DFT results

With r2SCAN on r2SCAN+rVV10 geometries, we obtain for intact adsorbed As(NMe2)3 on bare Cu(111) (coverage 1.14 per nm²) a work function Φ of the adsorbate/substrate system of 3.12 eV.